Computed values

ωB97M-V//ωB97X-D3(BJ) run on gaseous Ru(tBu-dad), name: (1,4-di-tert-butyl-1,4-diazabutadiene)ruthenium (remark: not checked against measurements; a ground state's spin is unsure; spin-contaminated) finished: vertical ionization energy = 5.44 eV